First-principles data

We ran a mean-field microkinetic model on optB88-vdW//rev-vdW-DF2 (worse than guessing on published processes) on thermal ALD of Al3Ta on Al-terminated Al3Ta(110) from Ta(CH3)3Cl2, then AlH(CH3)2 (doses: 10 Pa for 2 s then 100 Pa for 10 s, with 5 s purges) (remark: this model missed its lab check; growth from the precursor alone may be false; the model has no sink for the precursor's carbon, so any that stays limits growth; saturation is unsure, as dense layers rebuild the surface; self-limited growth, off the film's composition, with solid TaC favoured; the amount may depend on the film's assumed reach) and found that its net Al growth per cycle (200 °C) is 11 atoms/nm² and its net Ta growth per cycle (200 °C) is 6.2 atoms/nm².

We ran r2SCAN+rVV10 + harmonic transition-state theory on rescaled r2SCAN geometries and vibrations on diffusion of interstitial fluorine in Ni3Si (trinickel silicide) in Pm-3m, cubic (F2 pressure of 1 bar, dilute limit assumed, compound phases excluded) (remark: not checked against measurements) and found that its log10 of the permeability in atoms/(m s) (100 °C) is -19.3, its log10 of the permeability in atoms/(m s) (400 °C) is -2.4 and its log10 of the permeability in atoms/(m s) (800 °C) is 5.5.

We ran r2SCAN+rVV10//rev-vdW-DF2 on the reaction chain-C6* → 2 CCC* on Ni/Si-terminated NiSi(111) (chain-C6: a chain of bare carbon atoms) (remark: not checked against measurements; the surface itself rearranges) and found that its reaction energy (each species adsorbed separately) is -0.77 eV.

When the reaction Ge-H* + SiH2Cl2 → Ge-Cl* + SiH3Cl on H-terminated Si0.5Ge0.5(100)-(2×1) (one H per dimer atom) (simulation cell cross-section 1.22 nm²) is calculated with r2SCAN+rVV10 (remark: one random arrangement of the alloy), the length of the new Ge-Cl bond in the product is 2.19 Å.

We ran rev-vdW-DF2 on N2H4 adsorbed on Ru(0001) with an O precoverage of 11.8 nm⁻² (cell cross-section 1.02 nm^2) and found that its net Bader charge on the adsorbate is 0.30 e, its work function change on adsorption is -0.66 eV and its highest harmonic wavenumber of the adsorbate is 3405 cm-1.

When MgAgSb in F-43m (r2SCAN structure) is calculated with LAK (remark: without dispersion, so weakly bound layers or chains may lie too far apart), the product ρλ of resistivity and mean free path (constant mean free path) is 46.6 ×10⁻¹⁶ Ω m².

When the reaction [C5HF6O2]* + Ru(EtCp)2 → EtCp* + [C5HF6O2]Ru(EtCp)* (Ru(EtCp)2 = bis(ethylcyclopentadienyl)ruthenium) at a full inhibitor layer of hexafluoroacetylacetone (enol) (bound by Hhfac → C5HO2F6* + ½ H2; 2.8 per nm²) on pristine TiN(100) (1.78 nm² supercell, gas pressure 10 Pa) is calculated with transition-state theory on optB88-vdW//r2SCAN+rVV10 (remark: not checked against measurements; from a constrained structure, not a true saddle; its electronic state is in doubt; the final products' energy is unknown; with estimated vibrations), the log10 of the net rate per site in s⁻¹, ignoring competing reactions (150 °C) is -93.7, the log10 of the net rate per site in s⁻¹, ignoring competing reactions (250 °C) is -76.0 and the log10 of the net rate per site in s⁻¹, ignoring competing reactions (350 °C) is -63.9.

We ran r2SCAN on La,Y-codoped polar orthorhombic (Pca2_1) ZrO2 with La on 3.12% and Y on 3.12% of the cation sites and compensating vacancies on 1.56% of the O sites (σ = 0, one Zr30LaYO63 SQS supercell, coherent polarization reversal with polar/spacer layer exchange) (remark: not checked against measurements) and found that its switching barrier is 37.1 meV per formula unit, its energy of the reversed state relative to the start, with the dopants left in place is 16.2 meV per formula unit and its spontaneous polarization (half the charge switched along c) is 45.4 μC/cm².

When an MFM capacitor at V = 0 (film: Pca21 Hf0.5Zr0.5O2 (001), both electrodes: TiN (111) with Ti termination) (8 cation planes thick, ordered alloy, rock-salt TiN strained to fit the film, abrupt single-domain model, polarization counted from cubic fluorite, with 1 O added for each outermost cation at its top interface, polarized toward the top interface) is calculated with r2SCAN+rVV10 (remark: not checked against measurements; a band edge is near the Fermi level in r2SCAN+rVV10, so carriers may spill into the film), the out-of-plane polarization in the film's middle as a share of the bulk's is 89 %.

We ran RPBE//rev-vdW-DF2 on the surface reaction CH2CH(ads) + O(ads) → C2H2(ads) + OH(ads) on Mo(111) (remark: not checked against measurements) and found that its reaction energy (each species adsorbed separately) is -0.14 eV.

We ran harmonic transition-state theory on RPBE//rev-vdW-DF2 on the reaction Rh(EtCp)(chd)* + O* → Rh(chd)* + cyclo[C(CH2CH3)(O)CHCHCHCH]* on Rh(211) (chd: 1,3-cyclohexadiene) (remark: a much lower path may exist; only an estimate, as no saddle converged) and found that its log10 of the forward rate constant in s⁻¹ (200 °C, per site at unit coverages) is -9.2, its log10 of the forward rate constant in s⁻¹ (300 °C, per site at unit coverages) is -5.2, its log10 of the forward rate constant in s⁻¹ (400 °C, per site at unit coverages) is -2.4 and its log10 of the backward rate constant in s⁻¹ (300 °C, per site at unit coverages) is -11.2.

When a vacancy of O next to interstitial H in monoclinic HfO2 in P21/c (charge -1, at a 4-fold site of O, C1 symmetry, local vibrational mode: the 3rd highest of 3) is calculated with r2SCAN (remark: may lie within the host's longitudinal optical band), the share of the mode's kinetic energy (on the defect's H) is 0.69, the share of the mode's kinetic energy (on an O 2.22 Å from the defect's H) is 0.16 and the share of the mode's kinetic energy (on an O 2.39 Å from the defect's H) is 0.07.

When an O atom (in CH3O3S; bonded to S; accepting an H bond from O; one of 2 alike) of reacted MeSO3H (split into CH3O3S (on Al) and H (on O)) on amorphous Al2O3 with 7.2 OH per nm² (coverage 0.90 per nm²) is calculated with PBEsol ΔSCF on r2SCAN+rVV10 geometries (remark: not checked against measurements; one small patch, and a learned potential made the glass; the surface is metastable, as it has a lower form; other products may be lower), the core-level O 1s binding-energy shift (relative to O bonded to S in gaseous MeSO3H) is -1.07 eV.

When the undissociated screw dislocation in BAs (boron monoarsenide) in F-43m, cubic (1/2⟨110⟩ dislocation, line along ⟨110⟩, most stable core structure found, dipole array with a core–core distance of 17 Å) is calculated with r2SCAN (remark: not checked against measurements), the shortest B-As bond (at the core) is 1.99 Å, the longest B-As bond (at the core) is 2.23 Å, the As-As bond length (at the core) is 2.61 Å and the B-B bond length (at the core) is 1.82 Å.

When the gas-phase reaction C2F4⁻ → C2F3⁻ + F (parent molecule: tetrafluoroethylene) is calculated with ωB97M-V//ωB97X-D3(BJ) (remark: not checked against measurements; the ion is at best metastable), the dissociation energy at 0 K is 3.05 eV.

We ran r2SCAN + Boltzmann transport with electron-phonon scattering on L12 Pd3Ti in Pm-3m, cubic (remark: this method missed its lab check; may not be converged) and found that its phonon-limited resistivity at 295 K is 12.8 μΩ cm and its electron mean free path at 295 K, as ρλ over the phonon-limited resistivity is 24.5 nm.

We ran TASK on r2SCAN geometries on the 3C polytype of SiC (F-43m) in which bismuth substitutes for 1.56% of the silicon atoms (7.6×10²⁰ dopants per cm³) (neutral dopants on a regular lattice, r2SCAN cell of the dopant-free crystal, SOC off) (remark: not checked against measurements) and found that its number of free electrons per dopant is 1.

We ran LDA on r2SCAN+rVV10 geometries on a T-phase (P42/nmc) Hf0.5Zr0.5O2 (112) film with 8 layers of metal ions and vacuum on both sides (orientation given in the axes of a 3.6 × 3.6 × 5.2 Å cell, Hf planes alternating with Zr planes, 2 H2O per surface, in-plane cell area 37 Å²) (remark: the same calculation in r2SCAN+rVV10 missed its lab check; it may have no barrier to the lower form; only metastable) and found that its surface energy (mean of both faces, relative to the crystal and free H2O at 0 K) is 0.06 J/m².

When H2O adsorbed on a full inhibitor layer of acetylacetone (enol) (bound by Hacac + OH* → C5H7O2* + H2O; 3.0 per nm²) on hydroxylated (-111) surface of monoclinic ZrO2, with 4.5 bridging OH groups per nm² (simulation cell cross-section 1.33 nm²) is calculated with r2SCAN+rVV10, the shortest distance from the molecule's O to the surface's Zr is 2.36 Å, the shortest distance from the molecule's H to the surface's O is 1.82 Å and the net Bader charge of the adsorbed molecule is 0.01 e.

When the reaction CF3SH(g) → CF2SH(g) + F(g) (parent molecule: trifluoromethanethiol) is calculated with CCSD(T)//ωB97X-D3(BJ) (remark: not checked against measurements), the bond dissociation energy at 0 K is 5.18 eV.

When the gas-phase reaction ScH3 → ScH2 + H is calculated with a collision-limit estimate on CCSD(T)//PBE0-D3(BJ) (remark: not checked against measurements), the log10 of an upper bound on the high-pressure rate constant in s⁻¹ (200 °C) is -17.7, the log10 of an upper bound on the high-pressure rate constant in s⁻¹ (300 °C) is -11.8 and the log10 of an upper bound on the high-pressure rate constant in s⁻¹ (400 °C) is -7.6.

When gaseous SeH(OEt) (name: ethoxohydridoselenium) is calculated with binary-encounter-Bethe (BEB) theory on Hartree-Fock orbitals with an ωB97M-V threshold (remark: not checked against measurements), the total electron-impact ionization cross section at 10 eV is 0.193 Å², the total electron-impact ionization cross section at 12 eV is 0.636 Å², the total electron-impact ionization cross section at 15 eV is 1.66 Å², the total electron-impact ionization cross section at 20 eV is 3.99 Å², the total electron-impact ionization cross section at 30 eV is 7.46 Å² and the total electron-impact ionization cross section at 50 eV is 10.4 Å².

When an O atom (bonded to 1 Ga and 3 Zn; 2.00 Å from the defect) at interstitial H (charge -1; as a hydroxyl; nearest metals Zn at 2.3 Å, Zn at 2.4 Å, Ga at 2.4 Å, Zn at 2.7 Å and Zn at 2.9 Å) in amorphous phase of In-Ga-Zn-O with 1:3:6 cation stoichiometry is calculated with HSE06 on r2SCAN geometries (remark: such values missed their lab check; a learned potential made the glass; metals trap two of the electrons, and in HSE06 such forms are almost never as stable as charge +1), the quadrupole coupling C_Q of ¹⁷O is 2.41 MHz.

We ran PBEsol on Re_Co in hcp cobalt metal in P6_3/mmc, hexagonal (remark: the same calculation in RPBE missed its lab check) and found that its lowest principal value of the elastic dipole (positive if it expands the crystal) is 1.9 eV, its middle principal value of the elastic dipole (positive if it expands the crystal) is 4.2 eV and its highest principal value of the elastic dipole (positive if it expands the crystal) is 4.2 eV.

When L21 Cu2InZr (structure optimized with r2SCAN) is calculated with PBEsol + Boltzmann transport with a constant mean free path (remark: the same calculation in r2SCAN missed its lab check), the ordinary weak-field Hall coefficient at 295 K (negative if electron-like) is -2.27 ×10⁻¹⁰ m³/C.

When the gas-phase dissociative ionization e⁻ + MoCpH(CO)2 → MoCp(CO)2 + H⁺ + 2 e⁻ is calculated with PBE0-D3(BJ)//ωB97X-D3(BJ) (remark: not checked against measurements; a ground state's spin is unsure), the thermochemical threshold energy at 0 K is 16.26 eV.

When an In atom (bonded to 6 O at 2.10 to 2.61 Å) in InGaZnO4 in a low-density amorphous state at 5.53 g/cm³ (quenched sample no. 5, free of defects) is calculated with r2SCAN (remark: such values missed their lab check, which had only other elements; a learned potential made the glass; the sign means little, as η is near 1), the quadrupole coupling C_Q of ¹¹⁵In is -146 MHz and the field-gradient asymmetry η is 0.95.

We ran optB88-vdW//rev-vdW-DF2 on the reaction Al(dmap)(CH3)2* → Al(CH3)2* + dmap* on Al/Ni-terminated NiAl(110) (dmap: 1-dimethylamino-2-propoxide) (remark: this method puts whole depositions too far uphill) and found that its reaction energy (each species adsorbed separately) is 0.46 eV.

When an O atom (bonded to 3 In; 3.96 Å from the defect) at an O vacancy (charge +2; the missing O was bonded to 2 In and 1 Zn; nearest metals In at 1.9 Å, Zn at 2.0 Å, In at 2.2 Å, In at 3.0 Å and In at 3.2 Å) in a-InZnO (In:Zn = 5:1) is calculated with HSE06 on r2SCAN geometries (remark: such values missed their lab check; a learned potential made the glass; the structure isn't a minimum in HSE06), the quadrupole coupling C_Q of ¹⁷O is 3.82 MHz.

When C trapped at a vacancy of Os in OsAl in Pm-3m (C next to 2 Al and 3 Os) is calculated with r2SCAN+rVV10 on rescaled r2SCAN geometries (remark: not checked against measurements), the binding energy of interstitial C to the vacancy (positive if they attract, without zero-point energy) is 0.25 eV and the binding energy of interstitial C to the vacancy (positive if they attract, with zero-point energy from r2SCAN) is 0.24 eV.

When cleavage through a sheet of Ni on Cu sites in the (111) plane of Cu in Fm-3m (4.52 Ni per nm² or 1 per 4 primitive cells of the plane, neutral cell, cut between atomic planes 2.06 Å apart) is calculated with r2SCAN, the traction (at a rigid opening of 0.25 Å) is 20.4 GPa, the traction (at a rigid opening of 0.45 Å) is 23.9 GPa, the traction (at a rigid opening of 0.65 Å) is 22.8 GPa, the traction (at a rigid opening of 0.9 Å) is 18.9 GPa, the traction (at a rigid opening of 1.4 Å) is 11.1 GPa and the traction (at a rigid opening of 2.2 Å) is 4.24 GPa.

We ran LDA on r2SCAN geometries on the laterally shifted antiphase boundary on (110) in BeSe (beryllium selenide) in F-43m, cubic (after a lateral shift from the ideal structure) (remark: not checked against measurements) and found that its fault energy is 705 mJ/m².